Simulation summary

the reaction Ru(acac)2(CO)2* + O* → Ru(acac)(CO)2* + CH3C(O)2CHC(CH3)O* on Ru(0001) precovered with 5.0 O per nm², 1.59 nm² cell, acac: acetylacetonate | harmonic transition-state theory on rev-vdW-DF2 (remark: this method missed its lab check on clean surfaces' barriers; a lower path, on which other bonds change too, may exist; only an estimate, as no saddle converged; may be too fast, as any rise to the separated fragments isn't counted) | lg(kf/s⁻¹) at 200 °C, site-normalised, unit coverages 0.0 | lg(kf/s⁻¹) at 300 °C, site-normalised, unit coverages 2.4 | lg(kf/s⁻¹) at 400 °C, site-normalised, unit coverages 4.1